First-principles data

Calculations on La on Si's site (2.8 Å into the amorphous SiO2 from the electrode's outer plane; nearest its centre are La at 0.0 Å, O at 2.2 Å and O at 2.3 Å) in a stack of sandwich of non-crystalline SiO₂ between ruthenium (0001) slabs enriched in oxygen by 1.1 atoms per nm² with PBEsol on r2SCAN geometries (remark: atoms' shifts narrowly missed their lab check; one small model of the interface) yield a defect-induced initial-state Ru 3d CLS of a single atom at 3.2 Å from the centre of the defect of -0.23 eV, a defect-induced initial-state Ru 3d CLS of a single atom at 3.3 Å from the centre of the defect of -0.04 eV, a defect-induced initial-state Ru 3d CLS of a single atom at 3.6 Å from the centre of the defect of 0.07 eV, a defect-induced initial-state Si 2p CLS of a single atom at 3.6 Å from the centre of the defect of -0.89 eV, a defect-induced initial-state Ru 3d CLS of a single atom at 3.8 Å from the centre of the defect of 0.22 eV and a defect-induced initial-state O 1s CLS of a single atom at 3.9 Å from the centre of the defect of -0.38 eV.